When a (11-20)-oriented surface of Ti3NbCN3 in R3m (slab thickness = 6.0 Å) is calculated with GGA-PBEsol, the DOS near EF (about ±0.2 eV) is 0.480 states/eV per atom.
We ran PBE+D4 on a (110)-oriented surface of AuAgIn in F-43m (slab thickness = 11.3 Å) and found that its DOS near EF (about ±0.2 eV) is 0.395 states/eV per atom.
We ran GGA-PBE on a (111) film of cobalt disilicide (CoSi2) (around 9 angstroms thick, outermost silicon swapped out for copper) and found that its DOS near EF (about ±0.2 eV) is 0.361 states/eV per atom.
When a (001)-oriented surface of iron monoboride (FeB) in Pnma (slab thickness = 7.9 Å) is calculated with GGA-PBEsol, the DOS near EF (about ±0.2 eV) is 0.666 states/eV per atom, the spin polarization P close to the Fermi level is -46.78 % and the largest local magnetic moment (spin contribution) is 1.792 Bohr magnetons.